DFT results

When a Ga atom (bonded to 4 O; 3.49 Å from the defect) at an O vacancy (charge 0; the missing O was bonded to 1 In and 3 Zn; nearest metals In at 1.6 Å, Zn at 1.8 Å, Zn at 2.2 Å, Zn at 2.6 Å and In at 3.2 Å) in InGaZnO4 (amorphous) is calculated with r2SCAN meta-GGA (remark: not checked against measurements; a learned potential made the glass; with the core hole its sign may differ), the initial-state Ga 1s binding-energy shift (relative to its element's mean in the defect-free film) is -0.32 eV and the initial-state Ga 1s binding-energy shift (relative to the same atom without the defect) is 0.10 eV.